First-principles data

According to MACE-MPA-0 (machine-learned potential), the (110) surface of Sc5Co4Sn [P4/mmm] (4.3 Å film) has a surface energy γ of 1.14 J/m2.
At the PBEsol level, tetragonal HfTi3C2N2(110) surface [P4mm, no. 99] (8.7 Å film) shows a surface energy γ of 1.46 J/m2.
At the HSE06 level, the (100) surface of Co2Ni8Zn [C2/m] (12.2 Å film) (remark: doubtful: it includes the strain energy of another functional's geometry) shows a surface energy γ of 1.78 J/m2.
According to HSE06, the (110) surface of La2O [P4/mmm] (10.2 Å film) (remark: doubtful: it includes the strain energy of another functional's geometry) has a surface energy γ of 0.63 J/m2.
According to LDA, monoclinic Sc3AsTe(010) surface [P21/m, no. 11] (5.9 Å film) (remark: doubtful: it includes the strain energy of another functional's geometry) has a surface energy γ of 1.41 J/m2.
According to r2SCAN, hexagonal WRh5(10-10) surface [P-62m, no. 189] (8.1 Å film) has a surface energy γ of 2.82 J/m2.
At the PET-OMAD-S (machine-learned potential) level, the (100) surface of SrHN [I4mm] (9.4 Å film) shows a surface energy γ of 0.76 J/m2.
According to r2SCAN+rVV10, the (110) surface of PbZrF6 [Cmme] (6.2 Å film) has a surface energy γ of 0.52 J/m2.
At the PBEsol level, rhombohedral CoNi2Zn(11-20) surface [R-3m, no. 166] (7.5 Å film) shows a surface energy γ of 2.25 J/m2.
According to PBEsol, tetragonal BaMg2Sn2(100) surface [P4/nmm, no. 129] (7.3 Å film) has a surface energy γ of 0.76 J/m2.
At the PBEsol level, orthorhombic Cs2PdAuO4(010) surface [Amm2, no. 38] (10.4 Å film) shows a surface energy γ of 0.16 J/m2.
At the PET-OMAD-S (machine-learned potential) level, tetragonal Sc5Ag4Zn(110) surface [P4/mmm, no. 123] (9.5 Å film) shows a surface energy γ of 1.21 J/m2.